Crystal & Symmetry & Functional & Bulk modulus K [GPa] & experiment \\
\hline
SnSi5C6 & P3m1 & PBEsol & 202 & - \\
Pt3In4 & Cmmm & PBEsol & 135 & - \\
Sr4Au4InAg3 & P1 & PBEsol & 59 & - \\
monoclinic Na$_2$YSbS$_4$ & #10 & PBEsol & 47 & - \\
trigonal Hf$_2$WS$_3$Se$_3$ & #156 & rVV10 & 40 & - \\
CaHg4S3Te2 & R3m & PET-MAD-S 1.6 (machine-learned potential) & 41 & - \\
cubic Sc-Y-Au-Ag compound ScYAuAg & #216 & PBEsol & 94 & - \\
monoclinic KNa$_2$RbAg$_2$Bi$_2$ & #6 & PBEsol & 19 & - \\
tetragonal tungsten ruthenium silicide (WRu$_3$Si$_2$) & #123 & PBEsol & 301 & - \\
tetragonal InGaB$_2$N$_4$ & #121 & PET-OMat-S (machine-learned potential) & 218 & - \\
orthorhombic hafnium germanate (HfGeO$_4$) & #65 & MACE-MPA-0 (machine-learned potential) & 195 & HfGeO4 (I41/a): bulk modulus = 242 GPa \\
pseudocubic Si3P4 & P-43m & r2SCAN & 79 & - \\
tetragonal Ca-Mg-Cu compound Ca$_3$MgCu$_2$ & #123 & PET-OMat-S (machine-learned potential) & 31 & - \\
Co2B & C2/m & PBEsol & 274 & - \\
orthorhombic magnesium cadmium zinc sulfide (MgCd$_2$Zn$_3$S$_6$) & #25 & PET-OMAD-S+D3(BJ) (machine-learned potential) & 72 & - \\
cubic yttrium scandium platinum antimonide (YSc$_3$Pt$_4$Sb$_4$) & #215 & PBEsol & 121 & - \\
trigonal VSi$_5$C$_6$ & #156 & PBEsol & 216 & - \\
hexagonal Ba$_3$Sr$_3$As$_4$P$_2$ & #189 & PBEsol & 42 & - \\
orthorhombic Pt-Rh-Cd compound PtRh$_2$Cd & #65 & PET-MAD-S 1.6 (machine-learned potential) & 199 & - \\
tetragonal Pt-Ag-Cu compound PtAg$_2$Cu$_4$ & #139 & PBEsol & 144 & - \\
Hf2H4Se3S & Cm & HSE06+D3(BJ) & 20 & - \\
PtAl4Ge & P4/mmm & PBEsol & 104 & - \\
tetragonal Ti-Mo-Cr compound TiMo$_2$Cr & #123 & PBEsol & 226 & - \\
monoclinic lanthanum tantalum niobium selenide (La$_2$TaNbSe$_8$) & #5 & PBEsol & 62 & - \\